Calculated properties

| Formula | Space group | Case | Method | Remark | Result | experimental value |
|---|---|---|---|---|---|---|
| ZrRh5Al4 | No. 123 | - | r2SCAN+SOC | - | density of states within about 0.2 eV of the Fermi energy 0.291 states/eV per atom | - |
| Hf2AgCu | No. 99 | substitutional Zn impurity at the Ag site, site fraction 1/8 | r2SCAN | - | substitution energy -0.07 eV | - |
| L21 UNi2In(110) surface | - | slab thickness = 6.8 Å | LDA | - | electron work function 3.43 eV | - |
| perovskite YScO3 | - | substitutional La impurity at the Sc site, site fraction 1/8 | CAM-B3LYP | - | computed maximum gap around the Fermi energy 9.148 eV; computed occupied-unoccupied gap 9.148 eV | YScO3 (phase not stated): band gap 5.8 eV (film, co-sputtered on Ge) |
| Ag2Al | No. 8 | - | LDA | - | computed VBM–CBM gap 0.00 eV | - |
| Mg6AuGa(100) surface | No. 139 | slab thickness = 4.9 Å | AM05 | doubtful | density of states within about 0.2 eV of the Fermi energy 0.421 states/eV per atom | - |
| Nb2Ni | No. 140 | - | OFR2 | - | density of states within about 0.2 eV of the Fermi energy 1.167 states/eV per atom | - |
| Sc3Rh2In4 | No. 174 | substitutional Cd impurity at the In site (12-fold site), site fraction 1/12 | r2SCAN+SOC | doubtful: it includes the strain energy of another functional's geometry | substitution energy 0.65 eV | - |
| Mg2IrInO6 | No. 146 | neutral Ir self-interstitial, supercell size: 40 atoms, reference: pure elements | PBEsol | not the ground state | defect formation enthalpy ΔHf 1.90 eV | - |
| ordered Ba0.5Sr0.5Te(11-20) surface | No. 166 | slab thickness = 9.6 Å | PBEsol | - | computed VBM–CBM gap 1.53 eV | - |
| Ir2CoPt | P4mm | Pd substituting for Co, 1 in 8 | LDA | - | density of states within about 0.4 eV of the Fermi energy 1.220 states/eV per atom; near-EF spin polarization -11.59 %; net magnetic moment of the simulation cell (spin only) 9.939 μ_B; maximum local spin moment 1.348 μ_B | - |
| BiIO4 | No. 29 | substitutional P impurity at the O site (site 2 of 4), site fraction 1/16 | HSE06+D3(BJ) | - | computed occupied-unoccupied gap 0.981 eV; net magnetic moment of the simulation cell (spin only) 1 μ_B; maximum local spin moment 0.340 μ_B | - |
| Sc2MnGe2 | P4/mbm | (100) surface, 6.5 Å film | HSE06 | not the ground state; doubtful: it includes the strain energy of another functional's geometry | E_surf 1.57 J/m2 | - |
| La4Pd3PtSi4 | No. 5 | - | r2SCAN | - | mass per unit volume 7.319 g/cm^3; mean nearest-neighbor separation 2.699 Å; lattice constant a 6.046 Å; length of lattice vector b 14.68 Å; lattice parameter c 6.044 Å; β (conventional cell) 90.45 ° | - |
| NbPt6Ga | P4/mmm | neutral Pt-on-Ga antisite, 32-atom cell, from the pure elements | r2SCAN | - | defect formation enthalpy ΔHf 1.66 eV | - |
| WRh8 | No. 139 | - | rev-vdW-DF2 | - | density of states within about 0.2 eV of the Fermi energy 0.956 states/eV per atom | - |